First-principles data

r2SCAN gives Pd6Ag3Te [P21/m] a shear modulus of 37 GPa and a Young's modulus of 101 GPa.
r2SCAN predicts that GaHoO3 [Pnma] has a shear modulus of 96 GPa and a Young's modulus of 250 GPa.
PBEsol predicts that FeLiP [P4/nmm] has a shear modulus of 54 GPa and a Young's modulus of 133 GPa.
r2SCAN predicts that GeMn3 [Cmcm] has a shear modulus of 48 GPa and a Young's modulus of 119 GPa.
r2SCAN+rVV10 predicts that O4SrW [P2_1/c] has a shear modulus of 37 GPa and a Young's modulus of 94 GPa.
Experimentally, Si (Fd-3m) has a Young's modulus of 160 GPa (300 K, nominal value). Experimentally, Si (diamond cubic, Fd-3m) has a shear modulus of 63.7 GPa (300 K, square root of c44(c11-c12)/2 from single-crystal constants). r2SCAN gives open-framework Si (Si24) [Cmcm] a shear modulus of 52 GPa and a Young's modulus of 130 GPa.
r2SCAN+rVV10 gives S3SbSc4 [P6_3/mmc] a shear modulus of 59 GPa and a Young's modulus of 147 GPa.
When DyO4Ta (phase not stated) is measured, the Young's modulus is 135.45 GPa. r2SCAN gives DyO4Ta [C2/c] a shear modulus of 79 GPa and a Young's modulus of 205 GPa.
r2SCAN+U predicts that MnO6Pd3 [Cmmm] has a shear modulus of 68 GPa and a Young's modulus of 184 GPa.
r2SCAN predicts that NaRh4As3 [P4/mmm] has a shear modulus of 58 GPa and a Young's modulus of 151 GPa.
r2SCAN predicts that Ba4SbCl5 [Immm] has a shear modulus of 12 GPa and a Young's modulus of 31 GPa.
r2SCAN gives N4YZr4 [I4/m] a shear modulus of 127 GPa and a Young's modulus of 313 GPa.
r2SCAN predicts that Sc5Te3 [P6_3/mcm] has a shear modulus of 31 GPa and a Young's modulus of 81 GPa.
r2SCAN gives AlBiO4 [Cmmm] a shear modulus of 101 GPa and a Young's modulus of 259 GPa.
r2SCAN+rVV10 gives HgC3N2H6Cl2 [Fddd] a shear modulus of 11 GPa and a Young's modulus of 27 GPa.
In experiments on Al2MgO4 (Fd-3m), the shear modulus is 110 GPa (spinel, 298 K) and the Young's modulus is 238 GPa (ceramic). r2SCAN+U gives normal spinel Al2MgO4 a shear modulus of 107 GPa and a Young's modulus of 272 GPa.
r2SCAN gives YPd3Ga2 [P63/mmc] a shear modulus of 48 GPa and a Young's modulus of 129 GPa.
r2SCAN predicts that AlN2Ti4 [Cmcm] has a shear modulus of 119 GPa and a Young's modulus of 294 GPa.
r2SCAN predicts that GaGd3O [Pm-3m] has a shear modulus of 48 GPa and a Young's modulus of 121 GPa.
r2SCAN predicts that Hf2Sb3Te [Pnnm] has a shear modulus of 43 GPa and a Young's modulus of 111 GPa.
r2SCAN gives AgHg2InSe4 [I-42m] a shear modulus of 14 GPa and a Young's modulus of 37 GPa.
r2SCAN+rVV10 predicts that Bi5Hg2In [Cm] has a shear modulus of 8 GPa and a Young's modulus of 22 GPa.
r2SCAN+rVV10 gives Ba2Pd2Ge [Fdd2] a shear modulus of 20 GPa and a Young's modulus of 53 GPa.
r2SCAN+D4 gives PtSeTe [P3m1] a shear modulus of 33 GPa and a Young's modulus of 83 GPa.